Calculated properties

Task: estimate the TASK result for monoclinic SnVS4 in P2/c, monoclinic.
Answer: average DOS within approximately ±0.4 eV of the Fermi level 0.229 states/eV per atom, DOS spin polarization near E_F 97.28 % and maximum atom-resolved spin moment 1.352 μB

Q: What does AM05 give for the Mg(Mo) defect (site 1 of 2) in trigonal MoN in P31c, trigonal (1 in 24) (remark: doubtful: it includes the strain energy of another functional's geometry)?
A: The substitutional energy is -0.23 eV.

Q: What does HSE12s give for the (101) face of tetragonal GaCu2Ti3 in P4/mmm, tetragonal (10.8 Å film)?
A: The electron work function is 3.84 eV.

Q: What does r2SCAN give for Mg3HgSe4 in P-43m?
A: The electron effective mass is 0.17 m0.

Task: estimate the r2SCAN result for TaW2Mo5 in P42/mmc.
Answer: formation energy per atom -0.08 eV per atom

Q: What does PET-MAD-S 1.6 (machine-learned potential) give for a neutral Ag vacancy (next to 6 Ag, 5 Au and 1 Pt) in PtAu3Ag4 in P-1 (32-atom cell, from the pure elements)?
A: The defect formation energy is 0.73 eV.

Q: What does PBEsol give for the (001) face of monoclinic Ag2Ba2S2Se in C2/m, monoclinic (5.9 Å film)?
A: The E_surf is 0.31 J m⁻².

Task: estimate the LDA+U+SOC result for trigonal VCrTlI6 in P312, trigonal.
Answer: calculated band gap 0.56 eV